DFT results

According to GGA-PBEsol, Zr2HfSi3O12 (space group P2, #3) has a mean distance from Hf to its 4 nearest neighbours of 1.937 Å and a mean distance from Zr to its 4 nearest neighbours of 1.988 Å.